First-principles data

According to r2SCAN+rVV10, AgMgIn2Te4 (space group Fmm2) has a shear modulus of 11.8 GPa, an E of 31.5 GPa, a Poisson's ratio σ of 0.34, a mass density of 5.31 g/cm3, a modulus of hydrostatic compression of 27.5 GPa and a universal anisotropic index of 2.5. At the r2SCAN level, orthorhombic Sr₂PdCuAl₄ (space group Amm2) shows a shear modulus of 36.9 GPa, an E of 90.5 GPa, a Poisson's ratio σ of 0.23, a mass density of 4.26 g/cm3, a modulus of hydrostatic compression of 53.5 GPa and a universal anisotropic index of 0.57. At the r2SCAN+rVV10 level, TiTe5 (space group Cm) shows a shear modulus of 14.9 GPa, an E of 36.9 GPa, a Poisson's ratio σ of 0.24, a mass density of 6.16 g/cm3, a modulus of hydrostatic compression of 21.2 GPa and a universal anisotropic index of 3.6. At the r2SCAN level, tetragonal Ag₅Zn₃ (space group P4/mmm) shows a shear modulus of 21.4 GPa, an E of 60.2 GPa, a Poisson's ratio σ of 0.40, a mass density of 9.55 g/cm3, a modulus of hydrostatic compression of 104 GPa and a universal anisotropic index of 19. According to r2SCAN, hexagonal Zr₂VMn₃ (space group P6₃/mmc) has a shear modulus of 62.4 GPa, an E of 148 GPa, a Poisson's ratio σ of 0.18, a mass density of 6.65 g/cm3, a modulus of hydrostatic compression of 76.5 GPa and a universal anisotropic index of 0.42. At the r2SCAN level, tetragonal CaMgSe₂ (space group P4/mmm) shows a shear modulus of 39.2 GPa, an E of 95.8 GPa, a Poisson's ratio σ of 0.22, a mass density of 3.92 g/cm3, a modulus of hydrostatic compression of 57.5 GPa and a universal anisotropic index of 0.10. At the r2SCAN level, Ca3Y3Si4 (space group Amm2) shows a shear modulus of 46.3 GPa, an E of 111 GPa, a Poisson's ratio σ of 0.20, a mass density of 3.36 g/cm3, a modulus of hydrostatic compression of 62.0 GPa and a universal anisotropic index of 0.20. According to r2SCAN, orthorhombic HoGaO₃ (space group Pnma) has a shear modulus of 96.4 GPa, an E of 250 GPa, a Poisson's ratio σ of 0.30, a mass density of 8.66 g/cm3, a modulus of hydrostatic compression of 206 GPa and a universal anisotropic index of 0.17. According to r2SCAN, tetragonal SrPd₂P₂ (space group P4/mmm) has a shear modulus of 43.1 GPa, an E of 113 GPa, a Poisson's ratio σ of 0.31, a mass density of 6.73 g/cm3, a modulus of hydrostatic compression of 99.6 GPa and a universal anisotropic index of 0.30. At the r2SCAN+rVV10 level, orthorhombic KHg₂InS₄ (space group I222) shows a shear modulus of 12.8 GPa, an E of 33.1 GPa, a Poisson's ratio σ of 0.29, a mass density of 5.30 g/cm3, a modulus of hydrostatic compression of 22.8 GPa and a universal anisotropic index of 1.4. According to r2SCAN, LaSc2Ag (space group P4/mmm) has a shear modulus of 30.0 GPa, an E of 75.0 GPa, a Poisson's ratio σ of 0.25, a mass density of 5.53 g/cm3, a modulus of hydrostatic compression of 50.1 GPa and a universal anisotropic index of 0.65. At the r2SCAN level, tetragonal CaRhSi (space group P4/nmm) shows a shear modulus of 52.6 GPa, an E of 129 GPa, a Poisson's ratio σ of 0.22, a mass density of 4.85 g/cm3, a modulus of hydrostatic compression of 69.9 GPa and a universal anisotropic index of 1.1. According to r2SCAN, hexagonal Zr₃Ti₂Si₃ (space group P6₃/mcm) has a shear modulus of 97.1 GPa, an E of 236 GPa, a Poisson's ratio σ of 0.22, a mass density of 5.37 g/cm3, a modulus of hydrostatic compression of 138 GPa and a universal anisotropic index of 0.16. According to r2SCAN, tetragonal CaLa₃Zn₂ (space group P4/mmm) has a shear modulus of 19.3 GPa, an E of 47.8 GPa, a Poisson's ratio σ of 0.24, a mass density of 5.19 g/cm3, a modulus of hydrostatic compression of 29.0 GPa and a universal anisotropic index of 0.78. According to r2SCAN, monoclinic Y₂Mg₃Ag₂ (space group C2/m) has a shear modulus of 25.8 GPa, an E of 67.4 GPa, a Poisson's ratio σ of 0.30, a mass density of 4.75 g/cm3, a modulus of hydrostatic compression of 57.1 GPa and a universal anisotropic index of 0.75. According to r2SCAN+rVV10, triclinic C₂₀H₁₆Cd₂N₁₀O₁₆ (space group P1̄) has a shear modulus of 11.3 GPa, an E of 29.3 GPa, a Poisson's ratio σ of 0.30, a mass density of 2.34 g/cm3, a modulus of hydrostatic compression of 20.3 GPa and a universal anisotropic index of 4.5.